Calculated properties

formula, system, method, remark, log10 of the attempt frequency for reaction from the adsorbed state in s⁻¹ at 250 °C, decadic logarithm of the rate coefficient in s⁻¹ for reaction out of the adsorbed state at 250 °C
amorphous HfO2 with 6.7×10¹⁴ OH/cm², "reaction O-H* + Hf(NMe2)4 → O-Hf(NMe2)3* + HNMe2 (Hf(NMe2)4 = tetrakis(dimethylamido)hafnium) at a full inhibitor layer of 1-hexyne (bound by BuCCH + OH* → C6H9* + H2O; 5.0 per nm²), 10 Pa gas pressure, 1.19 nm² cell", transition-state theory on r2SCAN+rVV10, "not checked against measurements; from a constrained structure, not a true saddle; one patch of a glass that a learned potential made; with estimated vibrations", 9.9, -42.1